Simulation summary

rhombohedral CaVO₂ in R3̄m was studied in r2SCAN, where its formation energy per atom equals -2.72 eV atom⁻¹.
Within r2SCAN+rVV10, tetragonal MgCd₂Sb₂ in P4₂/nmc is found to have a formation energy per atom of -0.19 eV atom⁻¹.